r2SCAN+rVV10 run on tetragonal Li2CN2 (lithium carbodiimide) [I4/mmm] finished: bulk modulus = 54 GPa
r2SCAN with spin-orbit coupling run on orthorhombic potassium palladium telluride K2Pd3Te4 [Fmmm] finished: spin splitting at the valence edge in r2SCAN = 0.000 meV, Rashba coefficient of the valence edge in r2SCAN = 0.00 eV Å, spin splitting at the conduction edge in r2SCAN = 0.000 meV, Rashba coefficient of the conduction edge in r2SCAN = 0.00 eV Å, valley splitting of the valence edge in r2SCAN = 0.000 meV
r2SCAN meta-GGA run on hexagonal ScNa4O2F3 [P6_3mc] finished: magnetic moment = 0.00 μB per atom
DFT (PBE) run on orthorhombic PbHfO3 (lead hafnate) [Imma] finished: magnetic moment = 0.00 μB per atom
HSE06 hybrid DFT run on Mg2Al2SbN5 [Pna21] finished: calculated least direct gap = 3.59 eV
r2SCAN+U run on Tl2AlCrF6 [I4/mmm] finished: formation energy = -2.64 eV per atom
r2SCAN meta-GGA run on cubic BaHg2In intermetallic [Fm-3m] finished: magnetic moment = 0.00 μB per atom
r2SCAN+U run on CoFeGaO4 [Imma] finished: volume = 10.5 Å³ per atom
r2SCAN+U run on trigonal MnNiTeO6 [P312] finished: density = 5.91 g/cm³, energy above competing phases = 16 meV/atom
G0W0 from HSE06 run on delafossite silver chromite [R-3m], start: HSE06 finished: band gap by G0W0 from HSE06 = 3.44 eV, least direct gap within one spin by G0W0 from HSE06 = 3.80 eV, splitting of the conduction edge between the spins by G0W0 from HSE06 = 0.00 eV, splitting of the valence edge between the spins by G0W0 from HSE06 = 0.00 eV; vs measured: band gap 1.68 eV
DFT (PBEsol) run on rhombohedral sodium lutetium oxide NaLuO2 [R-3m] finished: calculated least direct gap = 3.65 eV
r2SCAN meta-GGA run on tetragonal KBr3 (potassium tribromide) [P4/mmm] finished: volume = 38.7 Å³ per atom
r2SCAN+rVV10 run on hexagonal B2O3 (boron trioxide) [P6_3/m] finished: density = 2.10 g/cm³, energy above competing phases = 48 meV/atom, cohesive energy = 6.76 eV/atom; vs measured: B2O3 (amorphous): density 1.84 g/cm³ (293 K); B2O3 (phase not stated): cohesive energy 3145.7 kJ/mol (298 K, enthalpy of atomisation at 298.15 K)
r2SCAN+rVV10 run on monoclinic N2H9V2Cl5 [Pm] finished: magnetic moment = 0.00 μB per atom
r2SCAN+U run on monoclinic sodium nickel tin oxide Na4Ni2Sn5O14 [C2] finished: volume = 13.1 Å³ per atom
r2SCAN meta-GGA run on monoclinic tantalum vanadium tungsten carbide TaVW4C3 [Cm] finished: volume = 12.4 Å³ per atom
r2SCAN+rVV10 run on orthorhombic HgAgSI [Pmc2_1] finished: magnetic moment = 0.00 μB per atom
r2SCAN+rVV10 run on monoclinic copper thorium selenide Cu2ThSe3 [C2/m] finished: formation energy = -1.07 eV per atom
the learned potential PET-MAD, at its own relaxed structure and not DFT's run on TaCCl [Pmmn] finished: volume, as a learned potential alone relaxes it = 19.04 Å³ per atom, formation energy, as a learned potential alone relaxes it = -0.728 eV per atom, energy above rivals, as a learned potential alone relaxes it = 273 meV per atom
PBEsol+DMFT at 600 K with a fixed double counting, paramagnetic run on tetragonal V2Bi intermetallic [I4/mmm], double counting: fixed, kelvin: 600 finished: paramagnet's gap by DMFT = 0.0 eV, mass enhancement by DMFT = 1.7, electronic heat capacity coefficient γ by DMFT, per formula unit = 8.0 mJ/(mol K²), paramagnet's largest lasting local moment along one axis by DMFT = 0.8 μB, largest instantaneous local moment along one axis by DMFT = 2.14 μB
r2SCAN0 run on RaBa2Cl6 [P-62m] finished: formation energy = -2.98 eV per atom
r2SCAN+D4 run on monoclinic GaBH4Cl2 [P2_1/m] finished: volume = 16.5 Å³ per atom
r2SCAN+rVV10 run on LiGaTe2 [P-42c] finished: magnetic moment = 0.00 μB per atom
HSE06 hybrid DFT run on rhombohedral lithium holmium sulfide LiHoS2 [R-3m] (remark: 4f levels left out) finished: calculated band gap = 2.74 eV
DD-r2SCANH run on triclinic LiSiBO4 [P1] finished: excess of the least direct gap over the band gap by DD-r2SCANH = 0.13 eV
r2SCAN meta-GGA run on monoclinic rubidium cobalt sulfide RbCoS2 [C2/c] finished: largest atomic moment = 2.22 μB, magnetisation = 0.06 T, size of the spin polarisation at Fermi level = 2 %, lead of parallel spins over the best other order = -71 meV per magnetic atom
DFT (PBE) run on orthorhombic praseodymium osmium silicide PrOs4Si2 [Cmmm] finished: formation energy = -0.45 eV per atom
r2SCAN meta-GGA run on trigonal Li3Sc3Pd2Sn3 intermetallic [P3m1] finished: magnetic moment = 0.00 μB per atom
r2SCAN meta-GGA run on cubic LaMnNi2 intermetallic [Fm-3m] finished: density = 7.28 g/cm³, energy above competing phases = 289 meV/atom, cohesive energy = 4.10 eV/atom, states at Fermi level = 0.72 per eV per atom
DFT (PBE) run on tetragonal Li2CaSiO4 (lithium calcium silicate) [I-42m] finished: formation energy = -2.68 eV per atom
r2SCAN+D4 run on monoclinic Si4HBr [P2/m] finished: exfoliation energy = 8.8 meV/Å²
DFT (PBE) run on hexagonal Sm7Rh3 intermetallic [P6_3mc] finished: density = 8.26 g/cm³, energy above competing phases = -1 meV/atom, states at Fermi level = 0.93 per eV per atom